Task: estimate the r²SCAN result for Cs2ScInF6 (Fm-3m).
Answer: crystallographic density D_x 4.43 g/cm³, ΔE vs. competing phases 24 meV atom⁻¹ and cohesion energy 4.60 eV/atom

Task: estimate the r2SCAN+rVV10 result for Zr₃N₃TeF (Cmcm, #63).
Answer: crystallographic density D_x 6.00 g/cm³, ΔE vs. competing phases 53 meV atom⁻¹ and cohesion energy 6.56 eV/atom

Q: What does r2SCAN+rVV10 give for Sc₂ZrAs₂Se₂ (C2/m, #12)?
A: The crystallographic density D_x is 5.06 g/cm³, the ΔE vs. competing phases is 74 meV atom⁻¹, the cohesion energy is 5.28 eV/atom and the density of states at the Fermi energy is 0.08 per eV per atom.

Task: estimate the r2SCAN+rVV10 result for Ba₂Lu₂S₅ (Cmcm, #63).
Answer: crystallographic density D_x 5.50 g/cm³, ΔE vs. competing phases 86 meV atom⁻¹ and cohesion energy 5.59 eV/atom

Q: What does GGA-PBE give for Pb₂BrF₃ (P31m, #157)?
A: The crystallographic density D_x is 7.21 g/cm³, the ΔE vs. competing phases is 27 meV atom⁻¹ and the cohesion energy is 3.78 eV/atom.

Q: What does r2SCAN+rVV10 give for La3BiSe3 (C2)?
A: The crystallographic density D_x is 7.19 g/cm³, the ΔE vs. competing phases is 13 meV atom⁻¹ and the cohesion energy is 5.38 eV/atom.

Q: What does GGA-PBE give for SrF (Pm-3m, #221) (without spin polarization)?
A: The crystallographic density D_x is 3.78 g/cm³, the cohesion energy is 3.27 eV/atom and the density of states at the Fermi energy is 1.23 per eV per atom.

Task: estimate the r2SCAN+rVV10 result for Cs₂ZnCl₂F₂ (I4/mmm, #139).
Answer: crystallographic density D_x 4.33 g/cm³, ΔE vs. competing phases 98 meV atom⁻¹ and cohesion energy 3.47 eV/atom